Simulation summary

## hexagonal GaV2C [P63/mmc, no. 194]
r2SCAN results
mean Bader charge (V): 1.22 e
mean Bader charge (Ga): -0.65 e
mean Bader charge (C): -1.79 e

## monoclinic MnCaRbCl5 [C2/c, no. 15]
r²SCAN+U+rVV10 results
mean Bader charge (Rb): 0.88 e
mean Bader charge (Ca): 1.60 e
mean Bader charge (Mn): 1.42 e
mean Bader charge (Cl): -0.78 e

## orthorhombic Au2CoLa5N [Cmc21, no. 36]
r2SCAN results
mean Bader charge (La): 1.33 e
mean Bader charge (Co): -1.43 e
mean Bader charge (Au): -1.74 e
mean Bader charge (N): -1.74 e

## tetragonal GaPtHf4 [P4/mcc, no. 124]
r2SCAN results
mean Bader charge (Hf): 0.90 e
mean Bader charge (Pt): -2.00 e
mean Bader charge (Ga): -1.60 e

## Mg2Pt6B [P4/mmm]
r2SCAN results
mean Bader charge (Mg): 1.67 e
mean Bader charge (Pt): -0.62 e
mean Bader charge (B): 0.41 e

## monoclinic FeLa4OS6 [Cm, no. 8]
r2SCAN results
mean Bader charge (La): 1.98 e
mean Bader charge (Fe): 0.85 e
mean Bader charge (O): -1.37 e
mean Bader charge (S): -1.23 e

## MnCu3Au4 [Pmma]
r2SCAN results
mean Bader charge (Mn): 1.03 e
mean Bader charge (Cu): 0.32 e
mean Bader charge (Au): -0.50 e

## rhombohedral Ce3TlRb3Se8 [R-3m, no. 166]
r²SCAN+rVV10 results
mean Bader charge (Rb): 0.81 e
mean Bader charge (Tl): 0.77 e
mean Bader charge (Ce): 1.86 e
mean Bader charge (Se): -1.10 e

## triclinic Ti6BaO12 [P-1, no. 2]
r²SCAN+U results
mean Bader charge (Ba): 1.70 e
mean Bader charge (Ti): 2.28 e
mean Bader charge (O): -1.28 e

## monoclinic Zn8PdNi2 [C2/m, no. 12]
r2SCAN results
mean Bader charge (Ni): -0.31 e
mean Bader charge (Pd): -0.67 e
mean Bader charge (Zn): 0.16 e

## tetragonal Zn5Au4Ir [P4/mmm, no. 123]
r2SCAN results
mean Bader charge (Ir): -0.74 e
mean Bader charge (Au): -0.59 e
mean Bader charge (Zn): 0.62 e

## La3Pt2P4 [C2/m]
r2SCAN results
mean Bader charge (La): 1.60 e
mean Bader charge (Pt): -1.01 e
mean Bader charge (P): -0.70 e

## orthorhombic Sn3Ag2Ba3 [Cmcm, no. 63]
r2SCAN results
mean Bader charge (Ba): 1.25 e
mean Bader charge (Ag): -0.59 e
mean Bader charge (Sn): -0.86 e

## monoclinic Ta4Sc2C3P3 [C2/c, no. 15]
r2SCAN results
mean Bader charge (Sc): 1.63 e
mean Bader charge (Ta): 1.74 e
mean Bader charge (C): -2.00 e
mean Bader charge (P): -1.42 e

## monoclinic PtNi [P2/m, no. 10]
r2SCAN results
mean Bader charge (Ni): 0.36 e
mean Bader charge (Pt): -0.36 e

## orthorhombic Zn3Sr2Ge [Pmm2, no. 25]
r2SCAN results
mean Bader charge (Sr): 1.38 e
mean Bader charge (Zn): -0.52 e
mean Bader charge (Ge): -1.20 e

## tetragonal BiLa7Sb2N2 [I4/mmm, no. 139]
r²SCAN+rVV10 results
mean Bader charge (La): 1.30 e
mean Bader charge (Bi): -1.77 e
mean Bader charge (Sb): -1.84 e
mean Bader charge (N): -1.81 e

## monoclinic NpPa2Rb2Se6 [C2/m, no. 12]
r²SCAN+rVV10 results
mean Bader charge (Rb): 0.81 e
mean Bader charge (Pa): 2.00 e
mean Bader charge (Np): 1.80 e
mean Bader charge (Se): -1.24 e

## MoMnPt2 [P4/mmm]
r2SCAN results
mean Bader charge (Mo): 0.88 e
mean Bader charge (Mn): 0.88 e
mean Bader charge (Pt): -0.88 e

## triclinic TcNaCl4 [P-1, no. 2]
r²SCAN+rVV10 results
mean Bader charge (Na): 0.89 e
mean Bader charge (Tc): 1.28 e
mean Bader charge (Cl): -0.54 e

## trigonal Ag2LaBaSb2 [P-3m1, no. 164]
r²SCAN+rVV10 results
mean Bader charge (Ba): 1.31 e
mean Bader charge (La): 1.50 e
mean Bader charge (Ag): -0.45 e
mean Bader charge (Sb): -0.96 e

## triclinic WMn2Se4 [P1, no. 1]
r2SCAN results
mean Bader charge (Mn): 0.96 e
mean Bader charge (W): 0.94 e
mean Bader charge (Se): -0.71 e

## monoclinic ZnBa2F8 [C2/m, no. 12]
r2SCAN results
mean Bader charge (Ba): 1.75 e
mean Bader charge (Zn): 1.71 e
mean Bader charge (F): -0.65 e

## SrFeZr2N4 [Cmcm]
r2SCAN results
mean Bader charge (Sr): 1.47 e
mean Bader charge (Fe): 1.10 e
mean Bader charge (Zr): 2.22 e
mean Bader charge (N): -1.75 e

## monoclinic PuThBr5 [P21/m, no. 11]
r²SCAN+rVV10 results
mean Bader charge (Th): 1.99 e
mean Bader charge (Pu): 1.48 e
mean Bader charge (Br): -0.69 e

## Cr2N [P2/c]
r2SCAN results
mean Bader charge (Cr): 0.80 e
mean Bader charge (N): -1.59 e

## cubic CdDy2Te4 [Fd-3m, no. 227]
r²SCAN+rVV10 results
mean Bader charge (Dy): 1.79 e
mean Bader charge (Cd): 0.68 e
mean Bader charge (Te): -1.06 e

## BaCaLa2Co [P4/mmm]
r2SCAN results
mean Bader charge (Ba): 0.52 e
mean Bader charge (Ca): 1.14 e
mean Bader charge (La): 0.29 e
mean Bader charge (Co): -2.10 e

## monoclinic Zn2RhY2 [C2/c, no. 15]
r2SCAN results
mean Bader charge (Y): 1.54 e
mean Bader charge (Rh): -1.81 e
mean Bader charge (Zn): -0.64 e

## (NH4)3Fe(PO3F)2F2 [P21/m]
r²SCAN+U+rVV10 results
mean Bader charge (N): -1.16 e
mean Bader charge (H): 0.51 e
mean Bader charge (Fe): 2.11 e
mean Bader charge (P): 3.89 e
mean Bader charge (O): -1.53 e
mean Bader charge (F): -0.82 e

## tetragonal ordered Sc2Mg0.5Zn2.5 [P4/mmm, no. 123]
r2SCAN results
mean Bader charge (Sc): 1.44 e
mean Bader charge (Mg): 1.53 e
mean Bader charge (Zn): -1.46 e

## MoFe2B4 [Immm]
r2SCAN results
mean Bader charge (Mo): 1.06 e
mean Bader charge (Fe): 0.53 e
mean Bader charge (B): -0.53 e